## Au2CaGeS2Se2 [No. 5], +2.4% (100) biaxial strain, out-of-plane dimension fixed
r2SCAN results
theoretical smallest direct gap: 1.627 eV